compound, space group, method, remark, formation enthalpy [eV atom⁻¹]
TiP-type HfP, P63/mmc, DFT-PBE, doubtful: it includes the strain energy of another functional's geometry, -1.31